non-crystalline In-Ga oxide of metal composition In:Ga = 1:1, Ga atom (with a share of the trapped electrons; neighbours O at 1.90, 1.90, 2.02 and 2.18 Å; nearest metal In at 2.65 Å; 1.71 Å from the defect) at an O vacancy holding one H (charge -1; as H on metal; the missing O was bonded to 1 In and 2 Ga; nearest metals In at 1.5 Å, Ga at 1.7 Å, Ga at 2.7 Å, Ga at 3.5 Å and In at 3.7 Å) by r2SCAN (remark: not checked against measurements; a learned potential made the glass; metals trap two of the electrons, and in HSE06 such forms are almost never as stable as charge +1; without the cell's charged background, about 0.2 eV higher per unit of positive charge; with the core hole its sign may differ) -> ΔEB(Ga 1s, initial state) with respect to the pristine-film Ga average 0.14 eV, change in the atom's initial-state Ga 1s binding energy on introducing the defect 0.20 eV